Formula & Symmetry & System & Theory & Result \\
\hline
Sc5Bi4Se & I4/mmm & (110) surface, 11.7 Å film & DFT-HSE06 & E_vac − E_F 3.80 eV \\
WAl3 & No. 25 & neutral W_{Al} center (site 1 of 3), 32-atom host supercell & DFT-r2SCAN & mean radial displacement of the defect's first coordination shell (positive outward) 0.003 Å; largest atomic shift in the host crystal 0.035 Å \\
Fe2Sb3 & No. 167 & (10-11) slab, 5.2 Å slab & AM05 & net magnetic moment μ 0.50 μB per atom \\
Mg3ZnN & No. 221 & - & DFT-r2SCAN & enthalpy of formation -0.38 eV/atom \\